Computed values

formula, theory, level above the valence edge [eV], DLTS peak temperature [K], luminescence energy [eV], radiative electron capture coefficient [10⁻¹³ cm³/s]
Mg–P pair in GaN, VASP (PBE+U), 0.7199, 310, 2.25, 0.894